crystal  symmetry  system  functional  remark  result
orthorhombic HfRh2Ga  Immm  -  r2SCAN+SOC  -  cell volume per atom 15 A^3/atom
triclinic CsRbSb2STe3  P1  -  AM05  -  alloy formation enthalpy from the P1 parent compounds Rb2Sb2STe3 and Cs2Sb2STe3 -0.864 meV per atom
MgH4O2I2  C2/m  -  PBEsol  -  cell volume per atom 19 A^3/atom
rhombohedral Cd4SSeTe2  R3m  -  r2SCAN  -  heat of formation -0.6 eV per atom
γ-tungsten trioxide  -  at 5 GPa  PBEsol  without LO-TO splitting  highest Γ-point phonon frequency 1053 cm-1
monoclinic NiNb  P2_1/m  on the lattice of NiHf  HSE06  -  DOS within ~0.2 eV of EF 0.674 states/eV per atom; average Fermi velocity 2.518 10⁵ m/s
Ta3Pt  Pm-3n  -  HSE06  -  heat of formation -0.5 eV per atom
monoclinic Ba2Sb2O5  P2_1/c  -  MACE-MPA-0 (machine-learned potential)  -  heat of formation -2.2 eV per atom